With rev-vdW-DF2, we obtain for an ordered monolayer of the thiol C12H26S (R-SH → RS* + ½ H2, R = dodecyl) on clean Cu(111) (5.21 molecules/nm², 2 per cell) (remark: this kind of calculation missed its lab check; without the metal adatoms that real thiolates bind; such changes were mostly too negative) a work function difference (coated minus uncoated) of -1.44 eV.
With HSE06 ΔSCF, we obtain for an O atom (bonded to 1 Si at 1.67 Å, 1 Zr at 2.03 Å and 1 Hf at 2.32 Å; 2.0 Å from the defect's centre; 0.1 Å into the amorphous SiO2 from the interface) at an O vacancy (charge 0; 0.3 Å into the orthorhombic Hf0.5Zr0.5O2 from the interface) in a stack of orthorhombic-phase (100) Hf0.5Zr0.5O2 on top of a-SiO2 (remark: atoms' shifts narrowly missed their lab check; one small model of the interface; the alloy is an ordered stand-in; includes this model's interface dipole) a core-level O 1s binding-energy shift (relative to the mean line inside the orthorhombic Hf0.5Zr0.5O2 without the defect) of 0.40 eV.
Calculations on the reaction Cu(P(CH3)3)(Cp)* + H* → Cu(P(CH3)3)* + CpH* on Al-terminated θ-CuAl2(001) with harmonic transition-state theory on RPBE//rev-vdW-DF2 (remark: only an estimate, as no saddle converged) yield a log10 of the site-normalized forward rate constant in s⁻¹ at unit coverages, 200 °C of 8.1, a log10 of the site-normalized forward rate constant in s⁻¹ at unit coverages, 300 °C of 8.7, a log10 of the site-normalized forward rate constant in s⁻¹ at unit coverages, 400 °C of 9.1 and a log10(k_rev/s⁻¹) at 300 °C, per site at unit coverages of -0.6.
With DFT-r2SCAN, we obtain for a Ge dangling bond with three Ge back-bonds in the near-interface region of Ge(001) covered by Al2O3 (0.7 Å into the Ge from interface 1, the upper (001) face of Ge against Al2O3, total charge 0, reaction: Ge-H → bare Ge + H in a nearby bond) (remark: one path at one site in one model; the bonds that change differ from those named; may include a change elsewhere in the stack; not checked against measurements) a ΔE_rxn of 0.85 eV.
With PBEsol on r2SCAN geometries, we obtain for substitutional Hg on the Zn site at the (111) intrinsic stacking fault in ZnTe (#216) (defect charge of 0) (remark: not checked against measurements) a ΔE_seg (site adjacent to the fault plane, nearest position, negative = segregation favored) of -0.012 eV.
With rev-vdW-DF2, we obtain for atomic N on the W(110) surface (1.8 N atoms/nm², most stable site) a maximum relaxation distance of any host atom of 0.08 Å and a host-lattice distortion energy E_dist of 0.12 eV.
Calculations on thermal ALD of Ru on Ru(0001) from Ru(EtCp)(dmpd), then O2 (doses: 10 Pa for 2 s then 100 Pa for 10 s, with 5 s purges, dmpd: 2,4-dimethylpentadienyl) with a mean-field microkinetic model on RPBE//rev-vdW-DF2 (worse than guessing on published processes) (remark: this model missed its lab check; the model has no sink for the precursor's carbon, so any that stays limits growth; etching; that may be false, as this functional puts deposition too far uphill; etching may be this functional's error) yield a net GPC (Ru, 400 °C) of -1.2 atoms/nm².
Calculations on substitutional P on the Si site at the (4,4) quadruple Shockley stacking fault on the (0001) plane in SiC (#186) (4H, Zhdanov sequence towards the Si face, q = +1) with r2SCAN (VASP) yield a net atomic charge of P from Bader analysis, site nearest the fault plane of 2.1 e, a minimum P–C separation for the site nearest the fault plane of 1.820 Å, an off-center displacement of P at the site closest to the fault plane of 0.00 Å, a net atomic charge of P from Bader analysis, far from the fault of 2.1 e, a shortest P–C bond length far from the fault of 1.817 Å and a P off-site displacement (far from the fault plane) of 0.00 Å.
Calculations on the fourth intermediate in the aqueous cleavage of the Si-N bond of Si(NH2)2F-N(SiH3)2 (a cluster model of silicon nitride) by water (3 further explicit waters, in pure water, associative path; at this point: adduct) with ωB97M-V/SMD//B3LYP-D4 yield a Wiberg bond index of the Si–N bond to the leaving group of 0.59, an intrinsic atomic orbital (IAO) charge on the Si center of 1.79 e and an IAO charge q(N) of the leaving atom of -1.32 e.
Calculations on the reaction AlCl* + F* + HCl(g) → AlCl2* + HF(g) at a top Al atom (originally bonded to 5 F) on α-AlF3(01-12) at its fivefold site (1.92 nm² cell) with r2SCAN+rVV10 (remark: not checked against measurements; a state may be metastable) yield a reaction energy of the ligand's uptake of 0.52 eV.
Calculations on an O atom (bonded to 2 In and 2 Ga; 3.06 Å from the defect) at an O vacancy holding one H (charge -1; as H on metal; the missing O was bonded to 1 In and 2 Ga; nearest metals In at 1.5 Å, Ga at 1.7 Å, Ga at 2.7 Å, Ga at 3.5 Å and In at 3.7 Å) in a-InGaO (In:Ga = 1:1) with HSE06 on r2SCAN geometries (remark: such values missed their lab check; a learned potential made the glass; metals trap two of the electrons, and in HSE06 such forms are almost never as stable as charge +1) yield a C_Q (e²qQ/h) of ¹⁷O of -2.57 MHz.
With RPBE//rev-vdW-DF2, we obtain for the reaction cyclo[CH2CH2CH2CHCHCH]* → chd* + H* on Al-terminated RuAl(100) (chd: 1,3-cyclohexadiene) (remark: not checked against measurements) a reaction energy at infinite separation of the adsorbed species of 0.17 eV.
With rev-vdW-DF2, we obtain for the C_Ta defect 1.3 Å beneath the Al-terminated (110) surface of Al3Ta (carbon relaxes away from the ideal site) a h_C above the clean-surface top atomic plane of -2.42 Å, a shift of C from its lattice site of 1.77 Å, a minimum C–Al interatomic distance of 2.00 Å, a minimum C–Ta interatomic distance of 2.12 Å, a QTAIM charge of C of -2.62 e and a maximum relaxation distance of any host atom of 0.34 Å.
With r2SCAN on r2SCAN+rVV10 geometries, we obtain for one CO molecule in a-SiCN:H with 39 at.% H (modeled as Si36N22C28H54) (diffusion bottleneck in a single cell, its center 2.1 Å from the closest atom of the guest-free glass, closest contact d(O–H) = 2.32 Å) (remark: not checked against measurements; the glass is a bond-switching model; for the intact gas, which may also react with the glass) a gas permeation barrier, taken as the maximum insertion energy along the easiest path through the glass with respect to the free gas of 0.28 eV and a diffusion barrier (highest point on the lowest-barrier path through the glass, relative to the lowest-energy site) of 0.36 eV.
Calculations on wurtzite GaN co-doped with Mg (25% of cation sites) and Zr (25% of cation sites) (no applied stress, one quasirandom Ga24Mg12Zr12N48 supercell, single-domain homogeneous reversal by way of the h-BN-type structure) with DFT-r2SCAN (remark: the same calculation in r2SCAN+rVV10 missed its lab check; real films switch at far lower fields) yield an ideal coercive field from the steepest point of the switching energy profile, forward of 12.7 MV/cm and a theoretical intrinsic coercivity from the steepest slope of the polarization-reversal path, backward of 13.6 MV/cm.
With PBEsol (partly with r2SCAN force constants) + T-matrix and Boltzmann transport, we obtain for F in an interstitial position (F_{i}) in wurtzite BeO (#186) (defects of charge -1 at 1×10²⁰ cm⁻³, no scattering by free electrons or holes, mean over crystal directions) (remark: the same calculation in r2SCAN missed its lab check on dopants that give free carriers; the defect's scattering is probably a little low) a κ_lat at room temperature with boundary scattering (L = 20 nm) of 38.0 W/m-K, a κ_lat at room temperature with boundary scattering (L = 100 nm) of 72.5 W/m-K and a κ_lat at room temperature with boundary scattering (L = 1000 nm) of 113 W/m-K.
Calculations on the reaction PO2I(g) + e⁻ → POI(g) + O⁻(g) with r2SCAN-D4//ωB97X-D3(BJ) (remark: not checked against measurements) yield a reaction threshold energy from thermochemistry at 0 K of 3.65 eV.
Calculations on P in an interstitial position (P_{i}) in C40 MoSi2 with DFT-HSE06 (remark: this charge state isn't settled) yield a nearest-neighbour P–Si distance, charge state -3 of 2.05 Å.
Calculations on a Zn atom (bonded to 4 O; 2.54 Å from the defect) at an O vacancy (charge +2; the missing O was bonded to 1 In, 1 Ga and 2 Zn; nearest metals Ga at 1.9 Å, In at 2.1 Å, Zn at 2.5 Å, Zn at 2.5 Å and In at 3.7 Å) in amorphous InGaZnO4 cooled from the melt at 3 K/ps with DFT-r2SCAN (remark: such values missed their lab check; a learned potential made the glass) yield a C_Q (e²qQ/h) of ⁶⁷Zn of 42.4 MHz and an asymmetry η_Q of the quadrupole coupling tensor of 0.52.
Calculations on gaseous Ru(acac)2⁺ (cation of: bis(acetylacetonato)ruthenium) with ωB97M-V//ωB97X-D3(BJ) yield a multiplicity of the electronic ground state of 4.
Calculations on interstitial O in a stack of monoclinic HfO2(010) between Mo(110) electrodes with 5.6 more O per nm² (1.5 Å from the outermost electrode layer at interface 2, areal density 9.4×10¹³ cm⁻²) with DFT-HSE06 (remark: one site in one model; only its sign was checked against measurements) yield a ΔSBH for electrons (positive = increase in effective work function) of 0.03 eV.
With LAK on r2SCAN geometries, we obtain for an O atom (bonded to 2 In and 2 Zn; 3.98 Å from the defect) at interstitial H (charge -1; as H on metal; nearest metals In at 2.0 Å, In at 2.0 Å, Zn at 2.8 Å, In at 2.9 Å and In at 3.8 Å) in a-InZnO (In:Zn = 1:1) (remark: such values missed their lab check; a learned potential made the glass; usually not the lowest form at this charge) a C_Q (e²qQ/h) of ¹⁷O of 1.84 MHz.
Calculations on cyclo[C(CCH)CHCHCHCH]* → cyclo[C(C)CHCHCHCH]* + CH* on the Mo(110) surface with rev-vdW-DF2 (remark: this method missed its lab check) yield a reaction barrier measured from the adsorbed reactant of 1.11 eV.
Calculations on a Ga atom (neighbours O at 1.81, 1.83, 1.84 and 1.90 Å; nearest metal Zn at 3.05 Å) in amorphous phase of In-Ga-Zn-O with 4:2:3 cation stoichiometry (quenched structure 1, no defects) with HSE06 ΔSCF on r2SCAN geometries (remark: not checked against measurements; a learned potential made the glass) yield a Ga 2p core-level shift (CLS) from the mean Ga binding energy in the pristine film of -0.33 eV.
With B2GP-PLYP-D3(BJ)//ωB97X-D3(BJ), we obtain for the reaction Ru(CO)3(PF3)(g) + e⁻ → Ru(CO)2(PF3)⁺(g) + CO(g) + 2e⁻ (remark: not checked against measurements) a reaction threshold energy from thermochemistry at 0 K of 9.53 eV.
With ωB97X-D3(BJ), we obtain for the saddle point for the gas-phase HfCl4 + SiH4 → Hf(SiH3)Cl3 + HCl silylation reaction (singlet PES) an absolute value of the imaginary frequency of 400 cm-1 and a q_Hirshfeld (first reactant fragment) of 0.01 e.
Calculations on a Mg atom (bonded to 7 C, and to N of the surface) of intact adsorbed MgCp2 on NH2- and NH-covered beta-phase Si3N4(0001) (6.0 and 6.0 per nm², respectively) (adsorbed at an areal density of 0.67/nm²) with PBEsol ΔSCF on r2SCAN+rVV10 geometries (remark: not checked against measurements; partly dissociated, with a bond stretched by over 18%) yield a core-level Mg 2p3/2 binding-energy shift (relative to Mg bonded to 10 C in gaseous MgCp2) of -1.99 eV.
With B2GP-PLYP-D3(BJ)//ωB97X-D3(BJ), we obtain for the TaBr2 + Cl channel of gas-phase TaClBr2 dissociation (remark: not checked against measurements; a ground state's spin is unsure) a bond dissociation energy D_0 of 4.77 eV.
Calculations on a Si vacancy with added H near the interface of SiO2 on Si(001) (model 3) (d_int = 3.4 Å (in Si, from interface #1)) with DFT-HSE06 (remark: one site in one model) yield a M_tot (spin) for charge state 0 of 1 μB, a nearest-neighbor distance of the H atom, to Si, charge state 0 of 1.492 Å, an IAO charge on the hydrogen atom (q = 0) of -0.09 e and a highest Hirshfeld atomic spin density, on Si, q = 0 of 0.47 μB.
With binary-encounter-Bethe (BEB) theory on Hartree-Fock orbitals with an ωB97M-V threshold, we obtain for gaseous AlH3(NCMe) (name: (acetonitrile)trihydridoaluminium) (remark: not checked against measurements) a ⟨σ_ion v⟩ for Maxwellian electrons at kT_e = 2 eV of 4.7e-16 m³/s, a ⟨σ_ion v⟩ for Maxwellian electrons at kT_e = 3 eV of 3.3e-15 m³/s, a ⟨σ_ion v⟩ for Maxwellian electrons at kT_e = 5 eV of 1.8e-14 m³/s and a ⟨σ_ion v⟩ for Maxwellian electrons at kT_e = 10 eV of 8.4e-14 m³/s.
Calculations on B in an interstitial site at the commensurate B20 CoSi(001)/TiN(111) interface with Ti termination on the TiN side (most favorable segregation site, 1 solute per 1.15 nm², supercell with 6:15 surface cells, rotation angle 0°, in-plane strains in TiN of 1.5% and -2.4%) with DFT-r2SCAN (remark: an idealized interface, with no sites tried inside the TiN; the host has moments that may be an artifact; the interface was relaxed in a higher electronic state) yield a distance between the boron solute and its closest silicon neighbor of 2.00 Å, a distance between the boron solute and its closest cobalt neighbor of 2.09 Å, a distance between the boron solute and its closest titanium neighbor of 2.21 Å, a Bader charge on the B solute atom of -1.64 e, a Hirshfeld magnetic moment of the boron solute of 0.00 μB and a Voronoi volume V_V of solute B of 9.0 Å^3.
With HSE06 on r2SCAN geometries, we obtain for R3m InGaZnO4 with 11.1% of the Zn atoms replaced by W (1.4×10²¹ cm⁻³) (layered Ga/Zn ordering, periodically repeated neutral impurities of C_s symmetry, r2SCAN lattice of the pure host crystal, spin-orbit coupling not included) (remark: not checked against measurements) a VBM shift upon doping, with host-core alignment of -0.189 eV, a Bloch spectral weight of the VB edge of 52 %, a VBM weight on W of 0.2 %, a minority-minus-majority spin splitting of the valence band maximum (VBM) of 0.004 eV, a CBM shift upon doping, with host-core alignment of -0.317 eV and a retained spectral weight at the conduction band minimum (CBM) of 99 %.